1. low-density amorphous InGaZnO4 (5.24 g/cm³), Zn atom (neighbours O at 1.89, 1.90 and 1.99 Å; nearest metal In at 3.30 Å; 2.07 Å from the defect) at an O vacancy (charge +2; the missing O was bonded to 1 Ga and 2 Zn; nearest metals Zn at 2.1 Å, Zn at 3.1 Å, Zn at 3.3 Å, Zn at 3.4 Å and In at 3.4 Å): LAK ΔSCF on r2SCAN geometries (remark: not checked against measurements; a learned potential made the glass; includes a lasting rearrangement of the glass; without the cell's charged background, about 0.2 eV higher per unit of positive charge) core-level Zn 2p binding-energy shift (relative to its element's mean in the defect-free film) 1.29 eV